{"formula": "cubic In2O3", "case": "magnesium-molybdenum pair (Mg_In–Mo_In), charge +2, on the In site with 6 O at 2.18 Å and the In site with 6 O at 2.13 to 2.23 Å", "xc": "r²SCAN", "remark": "such values missed their lab check", "initial-state O 1s binding-energy shift from the perfect crystal (one atom 1.3 Å from the defect's centre) [eV]": 0.90, "initial-state O 1s binding-energy shift from the perfect crystal (one atom 1.4 Å from the defect's centre) [eV]": 1.89, "initial-state O 1s binding-energy shift from the perfect crystal (one atom 2.5 Å from the defect's centre) [eV]": 0.31, "initial-state O 1s binding-energy shift from the perfect crystal (one atom 2.7 Å from the defect's centre, the lower in value of 2 sorts there) [eV]": 0.24, "initial-state O 1s binding-energy shift from the perfect crystal (one atom 2.7 Å from the defect's centre, the higher in value of 2 sorts there) [eV]": 1.76, "initial-state O 1s binding-energy shift from the perfect crystal (one atom 2.8 Å from the defect's centre) [eV]": 1.04}
{"formula": "Ru2Si", "sg": "Pnma", "case": "interstitial N next to a vacancy of Ru, vacancy on the 4c Ru site whose nearest neighbor is Si at 2.45 Å", "xc": "LAK + defect scattering theory", "remark": "not checked against measurements", "residual resistivity in the dilute limit (averaged over directions) [μΩ cm per at.%]": 53.3}
{"formula": "wurtzite GaN", "sg": "P63mc", "case": "phosphorus-phosphorus pair (P_N–P_N), charge +1, spin 1/2, about Cs symmetry, nucleus: Ga with 4 N at 1.94 to 1.96 Å, 3.3 Å from the atom with the most spin, mean of 2 alike", "xc": "HSE06", "remark": "this charge is never the stable one", "quadrupole coupling eQVzz/h of ⁶⁹Ga [MHz]": 5.13, "field-gradient asymmetry η": 0.27, "net spin on the atom (in its Voronoi cell) [electrons]": 0.000, "net p spin on the atom (in its PAW sphere) [electrons]": 0.001, "net d spin on the atom (in its PAW sphere) [electrons]": 0.001}
{"formula": "ZrB2", "sg": "P6/mmm", "case": "Y on Zr's site", "xc": "PBEsol on r²SCAN geometries", "remark": "not checked against measurements; may not be converged with the cell's size", "solution energy (against bulk Y and bulk Zr) [eV]": 1.22}
{"formula": "cleavage of SiH2Cl2* into SiHCl2* and H* on the (100) face of Co/Si-terminated CoSi predosed with 0.6 iPr-dad per square nanometre", "case": "1.56 nm² cell, iPr-dad: 1,4-diisopropyl-1,4-diazabutadiene", "xc": "optB88-vdW//rev-vdW-DF2", "remark": "the same calculation in rev-vdW-DF2 missed its lab check on clean surfaces' barriers; the clean surface's value is doubtful; the clean surface's cell may differ in width", "energy of the transition state less that on the clean surface, both relative to the gas [eV]": -0.30}
{"formula": "monoclinic ZrO2", "sg": "P21/c", "case": "Hf on Zr's site next to La on Zr's site, charge 0, spin 1/2, about C1 symmetry, nucleus: Zr with 7 O at 2.03 to 2.33 Å, 3.9 Å from the atom with the most spin", "xc": "r²SCAN on HSE06 geometries", "remark": "a lower, rearranged state exists; the isotropic part lacks core polarization; in a test radical the isotropic part was over 25% off the all-electron value", "axial ⁹¹Zr hyperfine coupling b (A∥ = a + 2b) [MHz]": -3.59}
{"formula": "the reaction SiHBr* → SiBr* + H* on Mo/Si-terminated tetragonal MoSi2(110)", "xc": "rev-vdW-DF2", "remark": "this method missed its lab check; only an estimate, as no saddle converged", "activation barrier from the adsorbed reactant [eV]": 0.37}
{"formula": "quartz (SiO2)", "sg": "P3221", "case": "magnesium-sulfur pair (Mg_Si–S_O), charge +1, spin 1/2, about C1 symmetry, nucleus: O with 1 S at 1.59 Å and 1 Si at 1.72 Å, 1.59 Å from the atom with the most spin", "xc": "r²SCAN on HSE06 geometries", "remark": "this charge is never the stable one; in a test radical the isotropic part was over 25% off the all-electron value", "isotropic ¹⁷O hyperfine coupling a [MHz]": -23.9, "axial ¹⁷O hyperfine coupling b (A∥ = a + 2b) [MHz]": -23.7}
{"formula": "bare m-HfO2(001) surface", "case": "surface Hf atom (bonded to 6 O; 0.9 Å below the adsorbate-free surface's top heavy atom) beside intact adsorbed Ru(EtCp)2, coverage 0.95 per nm²", "xc": "r²SCAN+rVV10", "remark": "the surface is metastable, as it has a lower form; partly dissociated, with a bond stretched by over 18%; a bond of the surface opens", "shortest bond length Hf-O [Å]": 2.07, "longest bond length Hf-O [Å]": 2.27}
{"formula": "amorphous Ga-Zn oxide (Ga:Zn = 2:1)", "case": "Ga atom (bonded to 4 O at 1.82 to 1.90 Å) (the 3rd highest in coupling of 4 such), defect-free, quenched sample 7", "xc": "LAK on r²SCAN geometries", "remark": "such values missed their lab check; a learned potential made the glass", "quadrupole coupling C_Q of ⁷¹Ga [MHz]": 13.0}
{"formula": "β-Si3N4(0001) with respective NH2 and NH surface densities of 6.0 and 6.0 nm⁻²", "case": "reaction Si-N-H* + TaCl5 → Si-N-TaCl4* + HCl (next cycle's ligand exchange; following N-H* + SiCl4 → N-SiCl3* + HCl and then N-SiCl3* + NH3 → N-SiCl2(NH2)* + HCl and then N-SiCl2(NH2)* + NH3 → N-SiCl(NH2)2* + HCl and then N-SiCl(NH2)2* + NH3 → N-Si(NH2)3* + HCl; the grafted Si is bonded to one NH of the surface), 1.50 nm² cell", "xc": "HSE06-D3(BJ)//r²SCAN+rVV10", "calculated gap of the thin slab with its surface states (before the step) [eV]": 4.11, "highest occupied level of the slab (before the step, relative to vacuum) [eV]": -4.95, "lowest unoccupied level of the slab (before the step, relative to vacuum) [eV]": -0.84, "calculated gap of the thin slab with its surface states (after the step, with any gaseous product gone) [eV]": 2.48, "highest occupied level of the slab (after the step, with any gaseous product gone, relative to vacuum) [eV]": -6.24, "lowest unoccupied level of the slab (after the step, with any gaseous product gone, relative to vacuum) [eV]": -3.76}
{"formula": "gas-phase dissociative electron attachment e⁻ + HfH(NMe2)2 → HfH(NMe2)⁻ + NMe2", "xc": "r²SCAN-D4//ωB97X-D3(BJ)", "remark": "not checked against measurements", "thermochemical threshold energy at 0 K [eV]": 3.77}